Computed values

* CrPd$_{4}$ [I4/m, #87]: MACE-MPA-0 (machine-learned potential) (remark: not the ground state) elastic tensor component C$_{44}$ 83.83 GPa, Hill-averaged Poisson ratio 0.334, aggregate compressional wave velocity V$_{P}$ 4.645 km s⁻¹, v$_{t}$ (polycrystal) 2.317 km s⁻¹, Debye characteristic temperature from elastic data 312.4 K
* Ga$_{3}$PSb$_{2}$ [R3, #146], neutral interstitial O atom, 24-atom cell: r2SCAN+D3(BJ)-ATM calculated widest band gap in the vicinity of the Fermi level 0.266 eV, calculated gap between the highest occupied and lowest unoccupied levels 0.266 eV
* Hg3Zn3Se2Te4 [Cm], neutral Hg vacancy (site 2 of 3), 36-atom cell: DFT-LDA calculated gap between the highest occupied and lowest unoccupied levels 0.000 eV
* Nb2Ni2GeSi [Pmc21], (010) surface, 14.2 Å film: HSE12s calculated bandgap 0.0 eV
* ScSeS(100) surface [P-1, #2], 14.9 Å film: DFT (PBEsol) γ$_{surf}$ 0.7 J m-2
* IrPt$_{8}$ [I4/mmm, #139]: vdW-DF2 (remark: doubtful: it includes the strain energy of another functional's geometry) ΔH$_{f}$ 0.2 eV atom⁻¹
* K$_{3}$Au$_{3}$As$_{2}$ [R-3m, #166]: PBEsol+D3 harmonic mean of the directional hole effective masses 0.238 m_e
* BaZn3Ga4 [P4/mmm]: SG4 (remark: doubtful) DOS near E$_{F}$ (about ±0.4 eV) 0.387 states/eV per atom
* LaRh$_{2}$P$_{2}$ [Fmmm, #69], P-site As (4-fold site), 1 in 12: DFT (r2SCAN) cell length a 5.953 Å, unit cell dimension b 5.957 Å, cell length c 19.32 Å, mean dopant–neighbour distance over the 4 closest atoms 2.418 Å, ΔV$_{atom}$/V$_{atom}$ 0.796 %
* In$_{4}$AlSb$_{5}$ [I-4m2, #119]: hybrid DFT (HSE06) volume 34 Å³/atom
* K4CdBi2 [R-3m]: hybrid DFT (HSE06) ΔH$_{f}$ -0.4 eV atom⁻¹
* CsTl$_{4}$I$_{5}$ [Immm, #71]: PET-OMat-S (machine-learned potential) (remark: without LO-TO splitting) highest-frequency Γ mode without LO–TO splitting 96 cm^-1